At the RPBE//r²SCAN+rVV10 level, the etch step (*Ge)(*Si)(*SiH)SiF + HF(g) → (*Ge)(*Si)SiF2 + *SiH2 (HF breaking the Si-Si dimer bond; Ge in place of one of the site's Si neighbours) on Si(100)-(2×1), with one H on each dimer atom (1.18 nm² cell) (remark: r2SCAN+rVV10 missed its lab check on barriers) shows a ΔE‡ relative to the adsorbed state of 1.48 eV, a ΔE$_{TS}$ (relative to the separated reactants) of 1.42 eV and an E$_a$,rev of 2.39 eV.
According to ωB97M-V//r²SCAN+rVV10, the reaction C4H12NSi* + NH3 → C4H14N2Si + H* at a full inhibitor layer of bis(dimethylamino)dimethylsilane (bound by SiMe2(NMe2)2 + H* → SiC4H12N* + C2H7N; 2.1 per nm²) on non-crystalline SiO$_2$ with 4.1 surface OH groups per square nanometer (cell footprint 1.45 nm²) (remark: r2SCAN+rVV10 missed its lab check on layers' densities and losses; one patch of a glass that a learned potential made; the slab has a lower form) has a ΔE‡ (from the adsorbed state) of 1.14 eV, a saddle-point energy relative to the isolated reactants of 0.83 eV, a reaction energy with the products still adsorbed, referenced to the separated reactants of 0.27 eV, a reaction energy including product desorption, relative to the separated reactants of 1.30 eV and a desorption energy E$_{des}$ of the gas-phase product of 1.03 eV.